Pb3ZrTi2O9 (lead zirconium titanium oxide) (Cmmm, orthorhombic) (at 2.5 GPa) was studied in r2SCAN, where its computed minimum direct energy gap equals 2.474 eV. defect chalcopyrite Ga2HgS4 (-1% uniaxial strain along [001]) was studied in HSE06@PBE, where its computed minimum direct energy gap equals 2.680 eV. In experiments on unstrained Ga2HgS4 (I-4), the smallest direct gap is 2.84 eV. Within HSE06@PBE, SnGeSi2O8 (Cmmm) (at 10 GPa) is found to have a computed minimum direct energy gap of 4.998 eV. Pb2SeSO6 (Pm, monoclinic) was studied in PBE, where its computed minimum direct energy gap equals 2.960 eV. YH3O3 (P63) was studied in HSE06@PBE, where its computed minimum direct energy gap equals 5.952 eV. Within LDA (VWN), Rb4KNaAu2O2 (P4/mmm) (-4.5% biaxial strain in the (001) plane, other dimensions held) (remark: doubtful: the gap is so narrow that the bands may be crossed or inverted) is found to have a computed minimum direct energy gap of 0.148 eV. Within revPBE, tetragonal TiBaO3 (P4mm, tetragonal) (+3% biaxial strain in the (100) plane, other dimensions held) is found to have a computed minimum direct energy gap of 2.360 eV. When unstrained TiBaO3 (P4mm) is measured, the smallest direct gap is 3.05 eV (298 K, optical absorption). Within HSE06@PBE, MgZn4SnO6 (magnesium zinc tin oxide) (P3m1, trigonal) is found to have a computed minimum direct energy gap of 1.222 eV.